Computed values

At the transition-state theory on r²SCAN+rVV10 level, Hf(NO3)4 adsorbed on a full inhibitor layer of bis(dimethylamino)dimethylsilane (bound by SiMe2(NMe2)2 + H* → SiC4H12N* + C2H7N; 2.1 per nm²), less one molecule per cell, on a-SiO2 (4.1 OH/nm²) (10 Pa gas pressure, 1.45 nm² cell) (remark: not checked against measurements; one patch of a glass that a learned potential made; the reference layer relaxed to a lower form; the slab has a lower form; with estimated vibrations) shows a lg θeq for molecular adsorption at 250 °C, with no reactions considered of -6.0.